Calculated properties

potassium lutetium silver antimonide (KLuAg8Sb4) in C2/m; DFT (PBE); mean distance between the potassium site and the 12 closest atoms 3.458 Å